Computed values

Calculations on an O atom (bonded to 2 In and 1 Ga; 3.02 Å from the defect) at interstitial H (charge -1; as a hydroxyl; nearest metals In at 2.6 Å, In at 2.6 Å, In at 2.8 Å, In at 2.9 Å and In at 3.0 Å) in amorphous In-Ga-Zn oxide (In:Ga:Zn = 10:1:1) with r²SCAN (remark: not checked against measurements; a learned potential made the glass; it may ionize in a larger cell; metals trap two of the electrons, and in HSE06 such forms are almost never as stable as charge +1; includes a lasting rearrangement of the glass; without the cell's charged background, about 0.2 eV higher per unit of positive charge; with the core hole its sign may differ) yield an initial-state O 1s core-level binding energy shift relative to the O average in the defect-free film of 0.45 eV and a change in the atom's initial-state O 1s binding energy on introducing the defect of 0.28 eV.
With rev-vdW-DF2//r2SCAN+rVV10, we obtain for the reaction N-H* + SiMe3(NMe2) → N-SiMe3* + HNMe2 (SiMe3(NMe2) = (dimethylamino)trimethylsilane) on α-cristobalite SiO2(101) with 4.9 NH2 per nm² (1.63 nm² cell) (remark: not checked against measurements; the slab has a lower form; the surface is metastable, as it has a lower form) a reaction energy from the separated reactants to the adsorbed products of -0.73 eV, a ΔE, separated reactants → separated products of -0.39 eV and an energy cost of desorbing the volatile by-product of 0.34 eV.